Computed values

Task: estimate the optB88-vdW result for CoCu3 [P-6m2].
Answer: magnetization M 0.36 Bohr magnetons per atom

Task: estimate the DFT-LDA result for Ni5Au3 [I4/mmm] (-3% biaxial strain in the (110) plane, other dimensions held).
Answer: magnetization M 0.23 Bohr magnetons per atom

Task: estimate the r2SCAN meta-GGA result for CsRbCoF4 [Pnma].
Answer: magnetization M 0.43 Bohr magnetons per atom

Q: What does SCAN give for TiBrCl [P4/nmm]?
A: The magnetization M is 0.67 Bohr magnetons per atom.